Computed values

With PBEsol, we obtain for the (11-20) facet of trigonal CoAs2O6 in P-31m (9.6 Å film) (remark: not the ground state) an ionization energy of 6.18 eV. Calculations on a neutral As-on-S antisite defect (AsS) in tetragonal USAs in P4/nmm (24-atom cell, from the pure elements) with PBEsol yield a formation energy of 1.61 eV. With PET-OMat-S (machine-learned potential), we obtain for the (010) facet of orthorhombic Co3Si in Cmcm (7.3 Å film) a surface energy of 2.43 J/m2. With r2SCAN+rVV10, we obtain for the (110) surface of Ga2V2O7 in C2/m (14.6 Å film) an ionization energy of 4.70 eV. Calculations on tetragonal CsRb2TcO4 in I-42m with TPSSh (remark: doubtful: it includes the strain energy of another functional's geometry) yield an energy of mixing from Cs3TcO4 and Rb3TcO4 in the I-42m structure of -6.444 meV/atom. With r2SCAN, we obtain for the (11-20) facet of hexagonal SrNiCuSi in P-6m2 (10.1 Å film) a mean distance to the nearest neighbour of 2.488 Å, a distance between the film's outermost nuclei of 9.279 Å and a shortest distance between two atoms of 2.249 Å. Calculations on monoclinic Pb4SnSe5 in C2/m with PBEsol yield a bulk modulus of 54 GPa. With r2SCAN+rVV10, we obtain for In substituting for Y in ThSi2-type YSi2 in I41/amd (1 in 10) a density of states within about 0.4 eV of the Fermi level of 0.419 states/eV per atom. Calculations on the (010) facet of monoclinic PtNi2Ag3O6 in C2/m (4.5 Å film) with PET-OMat-S (machine-learned potential) yield a surface energy of 0.82 J/m2. With SevenNet-l3i5 (machine-learned potential), we obtain for monoclinic CsRbIn2O2 in Cm a lowest optical phonon at the zone centre (negative if imaginary) of 29.44 cm⁻¹. With HSE06, we obtain for the (11-20) surface of Ga4NP2Sb in P3m1 (7.6 Å film) a calculated band gap of 1.44 eV. With r2SCAN, we obtain for Zr substituting for Nb (ZrNb) (site 1 of 2) in orthorhombic NbIr in Pmma (1 in 12) a lattice constant a of 13.77 Å, a lattice constant b of 2.875 Å, a lattice constant c of 4.853 Å, a mean distance from the doped site to its 12 nearest neighbours of 2.860 Å and a change in volume per atom of 0.902 %.